Task: estimate the DFT (LDA) result for germanium on the indium site (next to 1 As and 3 Sb) in rhombohedral In3AlAs2Sb2 [R3m] (site fraction 1/12) (remark: doubtful: it includes the strain energy of another functional's geometry).
Answer: substitution energy 0.63 eV

Q: What does HSE06+D3(BJ) give for As substituting for Se (site 1 of 5) in Hf2Pt3Se5Te5 [Cm] (1 in 10) (remark: doubtful: it includes the strain energy of another functional's geometry)?
A: The substitution energy is 0.16 eV.